Simulation summary

| Formula | Symmetry | System | Theory | Remark | Result |
|---|---|---|---|---|---|
| single Nb adatom on clean AlN(10-10) | - | - | rev-vdW-DF2 | the same calculation in r2SCAN+rVV10 missed its lab check on metal adatoms; functionals disagree on its spin | adatom adsorption energy E_ads (gas-phase atom as zero, negative if bound) -4.178 eV |
| Si substituting for Hf near the interface of orthorhombic-phase Hf₀.₅Zr₀.₅O₂(100) on amorphous SiO₂ | - | site in the amorphous SiO₂ film, 0.1 Å off interface 1, CN = 6 (O) | HSE06 | one site in one model; includes a wider rearrangement of the stack; not converged with the cell's size; this method missed its lab check | disproportionation energy U_eff for 2 D^q → D^(q+1) + D^(q−1), q = -1 -0.91 eV |
| elementary step HCOOH* → COOH* + H* on EtCp-covered Mo(110) (2.3 EtCp nm⁻²) | - | periodic surface cell of 1.75 square nanometres | rev-vdW-DF2 | this method missed its lab check on clean surfaces' barriers; the barrier may be far too high, as the path may not begin at the reactant's lowest pose; the clean surface's cell may differ in width | ΔΔE_TS (covered − clean, each vs. gas phase) 0.19 eV |
| Al₂O₃/4H-SiC(0001) interface | - | O atom (bonded to 3 Al at 1.76 to 1.89 Å; 3.9 Å from the defect's centre; 4.3 Å into the amorphous Al2O3 from the interface at the C face (000-1) of 4H-SiC) at an O vacancy (charge 0; 2.1 Å into the amorphous Al2O3 from the interface at the C face (000-1) of 4H-SiC) in a stack | HSE06 | one small model of the interface | ground-state IAO charge of O -0.90 e |
| gaseous MnCp(CO)2(PF3) | - | name: dicarbonyl(cyclopentadienyl)(trifluorophosphine)manganese | binary-encounter-Bethe (BEB) theory on G0W0 levels//ωB97X-D3(BJ) | not checked against measurements | maximum of the total ionization cross section σ_ion(E) for electron collisions 27.1 Å²; energy of the electron-impact ionisation cross-section maximum 92 eV |
| In-Ga-Zn oxide (amorphous, 1:4:1 metal atomic ratio) | - | O atom (bonded to 2 Ga and 1 Zn; to 3 Ga without the defect; 3.90 Å from the defect) at interstitial H (charge +1; as a hydroxyl; nearest metals Zn at 2.5 Å, Ga at 2.6 Å, In at 2.6 Å, Ga at 2.8 Å and Ga at 2.8 Å) | LAK on r2SCAN geometries | such values missed their lab check; a learned potential made the glass; includes a lasting rearrangement of the glass | C_Q(¹⁷O) 4.83 MHz |
| Al₃Sc | Pm-3m | K_Sc defect | r²SCAN | not checked against measurements | solution energy of K relative to bulk K and bulk Sc 4.21 eV |
| As dangling bond (backed by one As, one Ga and one In) with added SH near the interface of Al₂O₃ on As-terminated In₀.₅Ga₀.₅As(001) | - | interface 1 (Al₂O₃ on the upper As-terminated In₀.₅Ga₀.₅As(001) face), 0.9 Å into the In₀.₅Ga₀.₅As | HSE06 | one site in one model; one charge is only metastable; a lower structure may be missing; the passivant also bonds to other atoms; the passivant doesn't stay bonded at the defect; the defect moves or rebonds away from this site; this method missed its lab check | trap energy E_T − E_V for the 0/-1 transition, with respect to the In₀.₅Ga₀.₅As valence band 0.80 eV; trap energy E_T − E_V for the 0/-2 transition, with respect to the In₀.₅Ga₀.₅As valence band 0.68 eV |